DFT results

Task: estimate the r²SCAN+rVV10 result for the band of the antisymmetric C-H stretch of CH2 bonded to C and N (the lower in wavenumber of 2 such; one mode per cell) at the reacting site before the step (O)2Hf(NEtMe)2* + H2O → (O)2Hf(NEtMe)(OH)* + HNEtMe (earlier: Hf(NEtMe)4 binds at O-H and loses NEtMe as HNEtMe, then the grafted group loses NEtMe as HNEtMe to another O-H) on amorphous SiO2 with 4.1 OH per nm² (1.5 nm² cell) (remark: one small patch, and a learned potential made the glass).
Answer: average length of the stretching bonds 1.103 Å and Cartesian interatomic force constant along the bond 26.8 eV/Å²